Calculated properties

HISS predicts that an N vacancy near the interface of Si3N4 on the polar faces of Al0.25Ga0.75N (1.8 Å into the amorphous Si3N4 from interface 2, the N face, (000-1), of Al0.25Ga0.75N against Si3N4, at a site bonded to 3 Si) (remark: one site in one model; shallow levels aren't counted) has a stable charge state q at E_F = E_V (Al₀.₂₅Ga₀.₇₅N) of 3 e and a q(E_F = E_CBM), Al₀.₂₅Ga₀.₇₅N of -1 e. rev-vdW-DF2 predicts that an adlayer of atomic N on Pt(111) (1.29 nm² cell) has a ΔE_f per adsorbate at 11.7 nm^-2 vs. N₂(g), mean of 1.20 eV and a ΔE_f per adsorbate at 14.8 nm^-2 vs. N₂(g), mean of 1.42 eV. transition-state theory on rev-vdW-DF2//r²SCAN+rVV10 (no better than guessing on published processes) predicts that the initial uptake of TiCl4 with no inhibitor on TiN(111), with a full layer of O in the places of the next N, and H on one O in three versus amorphous TiO2 with 4.1 OH per nm² (precursor at 10 Pa) (remark: this method missed its lab check on sticking probabilities; first steps on ideal surfaces, not a film's selectivity; one patch of a glass that a learned potential made; this approach missed its lab check on selectivity; uptake on TiO2 may be too high) has a log₁₀ of the uptake selectivity ratio, oxidized TiN over TiO₂, at 150 °C of -1.3, a log₁₀ of the uptake selectivity ratio, oxidized TiN over TiO₂, at 250 °C of -1.8 and a log₁₀ of the uptake selectivity ratio, oxidized TiN over TiO₂, at 350 °C of -2.1. r2SCAN meta-GGA gives Niᵢ in hexagonal lanthanum sesquioxide a shortest Ni–O bond length, q = +4 of 1.99 Å, a shortest Ni–O bond length, q = +3 of 1.78 Å, a shortest Ni–O bond length, q = +2 of 2.20 Å, a shortest Ni–O bond length, q = +1 of 1.91 Å, a shortest Ni–O bond length, q = 0 of 1.78 Å and a shortest Ni–O bond length, q = -2 of 2.20 Å. PBEsol on r²SCAN geometries gives vacancy-mediated migration of gold in TaC (tantalum(IV) carbide) (Fm3̄m, #225) (at a C lattice site with a paired C vacancy, rich limits bounded by the pure elements or by spontaneously forming vacancies, no competing compounds included) (remark: the same calculation in r2SCAN missed its lab check; diffusion in real samples may be far faster) an activation energy of diffusion with equilibrium vacancies, Ta-rich of 3.40 eV and an activation energy of diffusion with equilibrium vacancies, C-rich of 3.83 eV. r²SCAN on HSE06 geometries predicts that interstitial Os in diamond cubic Si (Fd-3m) (charge +1, spin 1/2, about D2d symmetry, nucleus: Si with 4 Si at 2.35 to 2.36 Å, 4.53 Å from the atom with the most spin, mean of 4 alike) (remark: sensitive to the k-mesh) has an atomic spin population (Voronoi partitioning) of 0.018 electrons. r²SCAN+rVV10 gives Ir3 cluster on Co(0001) (unreacted on the surface) (remark: this method missed its lab check; the heaped form may be barely stable, or a saddle) an energy of the heaped or upright form less the flat-lying form of 1.89 eV. rev-vdW-DF2 predicts that CH₃CH₂CH₃* → CH₃CH₂CH₂* + H* on the Al-terminated θ-CuAl₂(001) surface (remark: not checked against measurements) has a ΔE_rxn (species adsorbed separately) of 0.29 eV. r²SCAN+rVV10 predicts that Ga-substituted Al₀.₈₃Sc₀.₁₇N in the zinc blende structure, with a Ga cation site fraction of 16.7% (zero external stress, random alloy modelled by one Al₃₂Sc₈Ga₈N₄₈ SQS) has a lattice parameter a of 4.469 Å. r2SCAN meta-GGA gives Pb substituting for Cu at the unstable stacking fault for 1/2[11̄0] slip on (110) in Cu (copper) (Fm3̄m, #225) (remark: not checked against measurements) a segregation energy at the site closest to the fault plane (negative = bound) of -0.349 eV. r²SCAN on r²SCAN+rVV10 geometries predicts that a C atom (bonded to H, 2 C and Mg; one of 6 alike) of intact adsorbed MgCp2 on pristine C54 TiSi₂(001) (coverage 0.64 × 10¹⁴ cm⁻²) (remark: the thin slab distorts; the surface is metastable, as it has a lower form; partly dissociated, with a bond stretched by over 18%; a charge-transfer final state, so the main line may lie higher) has a q_Bader(C) with the core hole (hole charge included) of -1.28 e and a change in adsorbate Bader electron population from the ground state to the core-hole state (overestimates electron transfer) of 0.48. r²SCAN+rVV10 predicts that a shorted capacitor of polar (Pca21) Hf0.5Zr0.5O2 (001) between Mo(110) electrodes (8 cation planes thick, ordered alloy, bcc Mo strained to fit the film, abrupt single-domain model, polarization counted from cubic fluorite, with 1/6 O added for each outermost cation at its top interface, polarized away from the top interface, at the interface that the polarization points toward) (remark: not checked against measurements) has an interlayer spacing between the last cation layer of the film and the first electrode layer of 2.56 Å, an interface-plane rumpling on the electrode side of 0.34 Å, a total Bader charge in the interface-side half of the electrode slab of 0.24 e/nm², an average net charge on the film's outermost oxygen atoms from Bader analysis of -1.26 e and a maximum height of the film's O atoms above its outermost cation plane of 1.11 Å.